* r-boron nitride, Va_{B}⁰, simulation box of 32 atoms: LDA largest spin moment on one atom 0.812 μB
* orthorhombic Li₂VAlO₄ [Pmmn, No. 59]: r²SCAN+rVV10 largest spin moment on one atom 1.443 μB
* rhombohedral Mg₅Zn₂O₇ [R3̄m, No. 166], Li_{Mg} (site 2 of 3), x_Li = 20%: PBEsol largest spin moment on one atom 0.328 μB
* orthorhombic MnVO₄ [Pmn2₁, No. 31], (100) surface plane, 4.3 Å thick: WC largest spin moment on one atom 3.753 μB